DFT results

SiO2 (amorphous, ordinary density, from bond switching), one N2 molecule, energetically preferred site in one glass model, centered 2.82 Å from the nearest atom of the unperturbed network, closest approach N–O at 2.89 Å / r2SCAN on r2SCAN+rVV10 geometries (remark: not checked against measurements; the glass is a bond-switching model) / incorporation energy E_inc (free-gas reference, negative means bound) -0.02 eV
clean Pt(111) surface, HfCl4 adsorbed on a full inhibitor layer of ethanol (bound by EtOH → C2H5O* + ½ H2; 4.2 per nm²), less one molecule per cell,, 1.67 nm² surface unit cell, gas-phase pressure of 10 Pa / transition-state theory on optB88-vdW//r2SCAN+rVV10 (remark: not checked against measurements; with estimated vibrations) / log10 of the equilibrium fractional coverage of the molecular (non-dissociated) precursor state at 250 °C, ignoring its reactions 0.0